Calculated properties

Mo4SSeTe6 [#8], neutral antisite Se on the Te sublattice (site 3 of 6), 24-atom cell by optB88-vdW => calculated widest gap near the Fermi level 0.343 eV, calculated gap between filled and empty levels 0.343 eV
Sn3Sb2As (100) [#139], 8.5 Å film by HSE12 => calculated band gap 0.00 eV
CaGe2O5 [Pbam] by DFT-LDA (remark: doubtful: it includes the strain energy of another functional's geometry) => energy of formation -2.46 eV/atom
KRbReBr6 [#216] by r2SCAN meta-GGA (remark: not the ground state) => net moment 0.33 μB/atom
HfZrVS6 [#146], neutral antisite vanadium on the Hf sublattice, 36-atom cell by r²SCAN+D3(BJ) => spin polarisation near the Fermi level 85.82 %, net spin moment of the cell 5.002 μB, largest spin moment on one atom 1.340 μB
Sr2AuP [#160] by DFT (PBEsol) (remark: doubtful: it relaxed to a cell whose proportions differ from the given one's by over 8%) => shear modulus (Hill average) 16.73 GPa, Young's modulus (Hill average) 43.18 GPa, Poisson's ratio (Hill average) 0.291, longitudinal speed of sound in a polycrystal 3.213 km/s, transverse speed of sound in a polycrystal 1.744 km/s, elastic Debye temperature 185.6 K
La4Ag2O [I4/mmm], (100) surface, 12.4 Å film by HSEsol => calculated band gap 0.00 eV
CoCu (10-11) [#166], 8.5 Å film by r2SCAN meta-GGA => net moment 0.90 μB/atom
ScHfIr2 (100) [#139], 4.4 Å film by DFT (PBEsol) => surface energy 1.89 J/m2
Si6C5Ge [Pm], P substituting for C (site 5 of 5), 10% P by DFT (PBEsol) => density of states within about 0.4 eV of the Fermi level 0.130 states/eV per atom
MgTaNi2 [#123] by PET-OMat-S (machine-learned potential) => volume 15.0 Å³/atom
Au2AgZn (11-20) [#166], 5.8 Å film by r2SCAN meta-GGA => mean distance to the nearest neighbour 2.634 Å, distance between the film's outermost nuclei 4.324 Å, shortest distance between two atoms 2.564 Å
Au2InSn [#160] by PET-OMat-S (machine-learned potential) (remark: without LO-TO splitting) => top optical phonon 130 cm-1
WMoAl10 [#149] by r2SCAN meta-GGA => density of states within about 0.4 eV of the Fermi level 0.179 states/eV per atom
H4NI phase III, 2D slab, 2 layers by rVV10 => calculated smallest direct gap 3.785 eV
red copper oxide [#96] by r²SCAN+D3(BJ)-ATM => energy of formation -0.33 eV/atom; vs observed: Cu2O (Pn-3m): formation enthalpy -0.587 eV/atom (298 K)